First-principles data

ωB97X-D3(BJ) run on gaseous WClBr⁻, sextet, anion of: bromochlorotungsten (remark: a ground state's spin is unsure; the ion may have a lower form) finished: Hirshfeld charge on W = -0.10 e, Hirshfeld charge on Cl = -0.44 e, Hirshfeld charge on Br = -0.46 e, Hirshfeld spin density on W = 4.64, Hirshfeld spin density on Cl = 0.17, Hirshfeld spin density on Br = 0.18